Q: What does HSE give for MgS₂ (magnesium sulfide) in Pa-3, cubic?
A: The average volume per atom is 18.9 Å³/atom.